First-principles data

1. BiSbSeTe$_{2}$ (space group R3m, No. 160): DFT (LDA) (remark: doubtful: it includes the strain energy of another functional's geometry) heat of formation -0.2 eV per atom